DFT results

* In3As2Sb [No. 71], ε_biax = +3% in the (001) plane: r²SCAN+SOC electronic density of states near the Fermi level (within about 0.2 eV) 0.552 states/eV per atom
* Ga2Al5Sb7 [No. 160], ε_biax = -1% in the (0001) plane: DFT-PBEsol conduction-band effective mass 0.07 mₑ
* Fr2KInCl6 [Fm-3m]: TPSSh calculated lowest direct bandgap 4.760 eV, median optical transition energy E_med 10.99 eV
* C10H12N2 [P21/c], at 0.5 GPa: HSE06+D3(BJ) calculated lowest direct bandgap 4.987 eV, hole effective mass (harmonic mean over directions) 1.839 mₑ
* Pb2Cd2BeSe5 [Cm]: DFT-r2SCAN conduction-band effective mass 0.83 mₑ
* MgPd4Ag4 [No. 139]: LAK electronic density of states near the Fermi level (within about 0.2 eV) 0.293 states/eV per atom
* Zr4VGe3 [No. 140]: vdW-DF3-opt1 electronic density of states near the Fermi level (within about 0.4 eV) 0.724 states/eV per atom
* TlSnSbBr6 [No. 149]: rSCAN enthalpy of formation -0.90 eV atom⁻¹
* NaAgTlAlS4 [No. 82], constrained to the CuAgTlAlS4 lattice: DFT-HSE06 calculated E_g 2.52 eV
* PdNiAuIn [Pmmm]: rev-vdW-DF2 enthalpy of formation -0.25 eV atom⁻¹
* C4H12Br4FeAs [No. 216], at 1 gigapascals: mBEEF magnetic moment per atom 0.23 Bohr magnetons per atom
* Ge3In2Te6 [No. 166]: r²SCAN+rVV10 electronic density of states near the Fermi level (within about 0.4 eV) 0.241 states/eV per atom